Calculated properties

Calculations on an In atom (bonded to 6 O; 3.60 Å from the defect) at an O vacancy with one H 4.3 Å away (charge -1; as H on metal; the missing O was bonded to 2 In and 1 Ga; the metals nearest to the vacant site are In at 1.8 Å, In at 2.0 Å, In at 2.2 Å, In at 2.3 Å and In at 3.8 Å) in non-crystalline In-Ga oxide of metal composition In:Ga = 2:1 with HSE06 on r²SCAN geometries (remark: such values missed their lab check, which had only other elements; a learned potential made the glass; it may ionize in a larger cell; metals trap two of the electrons, and in HSE06 such forms are almost never as stable as charge +1) yield a QCC C_Q for In-115 of -47 MHz.
With HSE06 on r²SCAN geometries, we obtain for an In atom (neighbours O at 2.07, 2.11, 2.12, 2.12 and 2.17 Å; nearest metal In at 3.17 Å; 1.98 Å from the defect) at an O vacancy (charge +2; the missing O was bonded to 4 In; nearest metals In at 2.0 Å, In at 2.5 Å, In at 2.9 Å, In at 3.0 Å and Zn at 3.2 Å) in non-crystalline In-Zn oxide of metal composition In:Zn = 5:1 (remark: such values missed their lab check, which had only other elements; a learned potential made the glass; includes a lasting rearrangement of the glass) a QCC C_Q for In-115 of 216 MHz and an EFG asymmetry parameter η of 0.45.